With DFT-LDA, we obtain for a Si dopant on an I site (Si(I)) in LiIO₃ (P3, No. 143) (substituted fraction x = 1/6) (remark: doubtful: it includes the strain energy of another functional's geometry) an energy of substitution of -4.26 eV.

Calculations on Mo substituting for W (next to 3 S and 3 Te) in W2S2SeTe (P3m1) (1 in 8) with rev-vdW-DF2 yield an energy of substitution of -0.45 eV.